the reaction MoOCl4* + H* → MoOCl3* + HCl* on Si-terminated Mo3Si(110)
functional: harmonic transition-state theory on optB88-vdW//rev-vdW-DF2
remark: the same calculation in rev-vdW-DF2 missed its lab check on barriers; the saddle is only one stage's, and another may be higher; DFT didn't follow the whole path
log10 k_fwd (s⁻¹ per site, unit coverages) at 200 °C: 4.9
log10 k_fwd (s⁻¹ per site, unit coverages) at 300 °C: 6.5
log10 k_fwd (s⁻¹ per site, unit coverages) at 400 °C: 7.7
common logarithm of the rate constant of the back reaction in s⁻¹ per site, at 300 °C and unit coverages: 9.0

amorphous In-Ga-O with In:Ga = 1:5, defect-free, melt-quenched sample 2
functional: r2SCAN ΔSCF
remark: such values missed their lab check; a learned potential made the glass
shift in the average binding-energy separation (O 1s minus In 3d) with respect to crystalline In2O3: 0.29 eV
change in the average O 1s − Ga 2p binding energy difference relative to crystalline β-Ga2O3: -0.14 eV

a 4-atom Ru cluster on a free monolayer of MoS2, with one top S in 16 missing, lowest form found, unreacted with the surface
functional: rev-vdW-DF2
remark: the same calculation in r2SCAN+rVV10 missed its lab check; each separated part has a vacancy of its own; rests on an intact structure that is metastable against reacting with the surface
Eb = [n E_adatom/slab − E_cluster/slab − (n − 1) E_slab]/n: -0.10 eV
reaction energy for cluster(N) → cluster(N−1) + isolated adatom, all adsorbed: 0.11 eV
splitting energy into 2-atom + 2-atom adsorbed clusters: 0.46 eV

gas-phase reaction GaH2Ph → GaH2 + Ph
functional: PBE0-D3(BJ)
interatomic distance from gallium to the carbon atom of the leaving ligand in the reactant: 1.939 Å
total Wiberg-Mayer bond order to the leaving ligand: 0.91
k_rel (relaxed force constant) of the bond undergoing dissociation: 255 N/m
net charge on the dissociating ligand in the undissociated reactant from Bader analysis: -0.43 e
De to unrelaxed fragments: 379 kJ/mol

gaseous Ta(OEt)3, name: triethoxotantalum
functional: binary-encounter-Bethe (BEB) theory on Hartree-Fock orbitals with an ωB97M-V threshold
remark: not checked against measurements; Hartree-Fock's electronic state may differ from DFT's
electron-impact TICS at 8 eV: 1.23 Å²
electron-impact TICS at 10 eV: 2.14 Å²
electron-impact TICS at 12 eV: 2.86 Å²
electron-impact TICS at 15 eV: 4.85 Å²
electron-impact TICS at 20 eV: 9.77 Å²
electron-impact TICS at 30 eV: 17.5 Å²

gas-phase reaction MoOF4 + SiF(OSiH3)3 → Mo(OSi(OSiH3)3)F5, second reactant: a molecular model of a fluoride; surface modeled: silica
functional: ωB97X-D3(BJ)
partial charge on the product's molybdenum atom (Hirshfeld scheme): 1.11 e
Hirshfeld charge of the reaction-site Si atom in the product: 0.63 e

N + Na system (two neutral atoms in free space), lowest potential curve found, separated-atom asymptote set to zero
functional: scalar-relativistic r2SCAN
remark: not checked against measurements
interaction energy at a separation of 0.07 Å: 10036.0 eV
interaction energy at a separation of 0.1 Å: 5970.1 eV
interaction energy at a separation of 0.125 Å: 4187.9 eV
interaction energy at a separation of 0.15 Å: 3081.7 eV
interaction energy at a separation of 0.2 Å: 1860.3 eV
interaction energy at a separation of 0.25 Å: 1229.2 eV

penetration of atomic oxygen into the silicon-terminated (112) surface of tetragonal-phase WSi2, 9.7 oxygen adatoms per square nanometer (8 per cell), all left on the surface but the most weakly bound, which moves from its best surface site to its best buried site no deeper than 2.15 Å
functional: r2SCAN+rVV10 + harmonic transition-state theory on rescaled rev-vdW-DF2 geometries and vibrations
remark: not checked against measurements; the layer reconstructs the surface, and other reconstructions may be lower
log₁₀ rate constant (s⁻¹) at 200 °C: -9.3
log₁₀ rate constant (s⁻¹) at 300 °C: -5.4
log₁₀ rate constant (s⁻¹) at 400 °C: -2.6